Q: What does r²SCAN give for an O atom (bonded to 1 In and 2 Ga; 3.21 Å from the defect) at an O vacancy holding two H (charge 0; as two H on metals; the missing O was bonded to 2 In, 1 Ga and 1 Zn; nearest metals Ga at 1.8 Å, In at 2.2 Å, In at 2.3 Å, Zn at 2.3 Å and In at 3.6 Å) in InGaZnO4 (amorphous, quench rate = 270 K/ps) (remark: such values missed their lab check; a learned potential made the glass)?
A: The electric quadrupole coupling constant C_Q of the O-17 nucleus is 4.51 MHz and the asymmetry η_Q of the quadrupole coupling tensor is 0.66.